First-principles data

We ran HSE06+D3(BJ) on Hf2PtS4Te2 [Cm] and found that its calculated E_g is 0.42 eV. When YVOSe2 [C2/m, #12] (pressurized to 10 GPa) is calculated with DFT (PBEsol), the calculated E_g is 0.00 eV. When Rb2Li2SeTe [P4mm] is calculated with MS-PBEl, the calculated E_g is 2.81 eV. When Pt5AlSi [P4/mmm, #123] is calculated with r2SCAN meta-GGA, the calculated E_g is 0.00 eV. We ran HISS on RhBiSe [P2_13, #198] and found that its calculated E_g is 0.94 eV. When Ti3CuAl2 [P2/m, #10] is calculated with DFT (PBEsol), the calculated E_g is 0.00 eV. We ran HSE06 hybrid DFT on Ga5PBi3Sb [R3m] and found that its calculated E_g is 0.00 eV. We ran SG4 on AuCu2Zn [I-4m2, #119] and found that its calculated E_g is 0.00 eV.